Calculated properties

hcp Rh [P63/mmc], (0001) surface, 17.5 Å film / PET-OMat-S (machine-learned potential) / surface energy 2.03 J/m2
IrCoCdSi(110) surface [#99], 4.0 Å thick film / PET-OMat-S (machine-learned potential) / surface energy 1.45 J/m2
WMoC(11-20) surface [#156], 6.1 Å thick film / WC (remark: doubtful: it includes the strain energy of another functional's geometry) / surface energy 3.57 J/m2
NiZnAl4(100) surface [#97], 9.1 Å thick film / LDA (remark: doubtful: it includes the strain energy of another functional's geometry) / surface energy 1.32 J/m2
ZrTiN2O(010) surface [#9], 10.8 Å thick film / PBEsol (remark: doubtful: it includes the strain energy of another functional's geometry) / surface energy 1.48 J/m2
CoCuSi2(010) surface [#31], 5.2 Å thick film / PBE / surface energy 1.72 J/m2
Ti2MnCo [P4/mmm], (110) surface, 6.3 Å film / PBE / surface energy 2.43 J/m2
Ag2AlGaAs2I2(100) surface [#5], 6.1 Å thick film / SevenNet-l3i5 (machine-learned potential) / surface energy 0.20 J/m2
In2GaP3(010) surface [#44], 6.1 Å thick film / WC (remark: doubtful: it includes the strain energy of another functional's geometry) / surface energy 0.79 J/m2
Co4HfZrSi4(010) surface [#12], 5.6 Å thick film / PBE / surface energy 2.54 J/m2
TiNbN2(11-20) surface [#187], 4.4 Å thick film / r2SCAN (remark: doubtful: it includes the strain energy of another functional's geometry) / surface energy 2.87 J/m2
LaIr2Si2(100) surface [#139], 6.2 Å thick film / r2SCAN (remark: doubtful: it includes the strain energy of another functional's geometry) / surface energy 1.88 J/m2
Cu3Al4(100) surface [#12], 4.4 Å thick film / r2SCAN / surface energy 1.11 J/m2
Cu2InAlO4 [P-3m1], (10-10) surface, 10.8 Å film / SevenNet-l3i5 (machine-learned potential) / surface energy 0.39 J/m2
CrMnTe2 [P-3m1], (11-20) surface, 8.2 Å film / LDA (remark: doubtful: it includes the strain energy of another functional's geometry) / surface energy 0.77 J/m2
Ga3P2As(010) surface [#44], 11.8 Å thick film / revPBE (remark: doubtful: it includes the strain energy of another functional's geometry) / surface energy 0.67 J/m2